Calculated properties

antifluorite Li2Te in Fm-3m, at 4 GPa
functional: PBEsol
lowest ω_opt(Γ) (< 0 if imaginary): 317.4 cm⁻¹
average electronic part of the relative permittivity: 5.266
isotropically averaged refractive index n(λ → ∞): 2.295
refractive index difference ne − no: 0.000

β-PbO2 in P42/mnm, +1.6% uniaxial strain along [110]
functional: PBE
remark: doubtful
lowest ω_opt(Γ) (< 0 if imaginary): 40.22 cm⁻¹

ZnSiN2 in P3m1
functional: vdW-DF-cx
lowest ω_opt(Γ) (< 0 if imaginary): 160.4 cm⁻¹

GaBN2 in R3m, P = 5 GPa
functional: r2SCAN
lowest ω_opt(Γ) (< 0 if imaginary): 272.6 cm⁻¹

WTiCN in R3m
functional: PW91
lowest ω_opt(Γ) (< 0 if imaginary): 167.6 cm⁻¹

1T-TaS2
functional: PBE+D3(BJ)
lowest ω_opt(Γ) (< 0 if imaginary): 226.0 cm⁻¹

TiZr2Ba3O9 in P4/mmm
functional: MACE-MPA-0 (machine-learned potential)
lowest ω_opt(Γ) (< 0 if imaginary): -316.1 cm⁻¹

HfO2 in P42/nmc, (001) biaxial strain, ε = +4.5%
functional: PBEsol
lowest ω_opt(Γ) (< 0 if imaginary): -103.8 cm⁻¹
average electronic part of the relative permittivity: 5.212
isotropically averaged refractive index n(λ → ∞): 2.283
refractive index difference ne − no: -0.207
observed: unstrained HfO2 (phase not stated): electronic permittivity 4 (from refractive index squared), refractive index 1.95 (infrared)

Ba2AlNbO6 in P4/mmm
functional: r²SCAN+D3(BJ)-ATM
lowest ω_opt(Γ) (< 0 if imaginary): 41.03 cm⁻¹

WTi in Cmmm, (001) biaxial strain, ε∥ = +2%, ε⊥ = 0
functional: PET-OMat-S (machine-learned potential)
lowest ω_opt(Γ) (< 0 if imaginary): 137.3 cm⁻¹

CuPt-ordered InP0.5As0.5 in R3m, (0001) biaxial strain, ε∥ = +2%, ε⊥ = 0
functional: PBEsol
lowest ω_opt(Γ) (< 0 if imaginary): 48.19 cm⁻¹

ordered Hf0.2Zr0.8O2 in I4/m, (100) biaxial strain, ε = +1%
functional: SevenNet-l3i5 (machine-learned potential)
lowest ω_opt(Γ) (< 0 if imaginary): 62.87 cm⁻¹

zinc-blende GaAs in F-43m, +0.8% uniaxial strain along [110]
functional: LDA
lowest ω_opt(Γ) (< 0 if imaginary): 269.6 cm⁻¹

GaSe, isolated sheet, biaxially strained in plane by +2.25%
functional: PET-OMat-S (machine-learned potential)
lowest ω_opt(Γ) (< 0 if imaginary): 54.04 cm⁻¹

ZrPbO2Se in P4/mmm, P = 5 GPa
functional: PET-OMat-S (machine-learned potential)
lowest ω_opt(Γ) (< 0 if imaginary): -194.8 cm⁻¹

wurtzite GaSb in P63mc
functional: PET-OMAD-S+D3(BJ) (machine-learned potential)
lowest ω_opt(Γ) (< 0 if imaginary): 36.46 cm⁻¹